Computed values

Calculations on the band of the torsion of OH bonded to Si (2 modes per cell) at the reacting site before the step O-H* + O-MoCl4* → (O)2MoCl3* + HCl (earlier: MoCl5 binds at O-H and loses Cl as HCl) on amorphous SiO2 surface with 4.1 OH groups per nm² (1.5 nm² supercell) with rev-vdW-DF2 (remark: such values missed their lab check in r2SCAN+rVV10; one small patch, and a learned potential made the glass) yield a harmonic wavenumber (intensity-weighted mean) of 424 cm-1. With rev-vdW-DF2, we obtain for the band of the antisymmetric Si-H stretch of SiH3 bonded to Si (one mode per cell) at the reacting site after the step Si2H6(g) → Si2H5* + H* (at an adatom and the nearest rest atom (bare Si and bare Si)) on clean Si(111)-2×2 with adatoms (1.5 nm² cell) (remark: the product may have lower forms) a harmonic wavenumber of 2143 cm-1.